Calculated properties

Compound; Case; Theory; Remark; Result
the reaction HCOOH* → HCOO* + H* on Mo(110) precovered with 2.9 (CH3)3CN per nm²; 1.75 nm² cell; harmonic transition-state theory on optB88-vdW//rev-vdW-DF2; the same calculation in rev-vdW-DF2 missed its lab check on clean surfaces' barriers; "log10 of the forward rate constant in s⁻¹ (200 °C) 9.6; log10 of the forward rate constant in s⁻¹ (300 °C) 10.2; log10 of the forward rate constant in s⁻¹ (400 °C) 10.7; log10 of the backward rate constant in s⁻¹ (300 °C, per site at unit coverages) -3.0"
loss of one H atom from adsorbed Ir(CH2CHCH2)3 to the Ir(111) surface, leaving Ir(CH2CHCH2)2(CH2CCH2)* and H*, at a NH precoverage of 5.6 per nm²; 1.61 nm² cell; harmonic transition-state theory on RPBE//rev-vdW-DF2; "the layer has a lower arrangement that the search missed; the search may have missed a lower arrangement of the layer; may be too fast, as any rise to the separated fragments isn't counted; the reactant is unbound in this method, so this means little"; "log10 of the forward rate constant in s⁻¹ (200 °C) -1.1; log10 of the forward rate constant in s⁻¹ (300 °C) 1.2; log10 of the forward rate constant in s⁻¹ (400 °C) 2.9"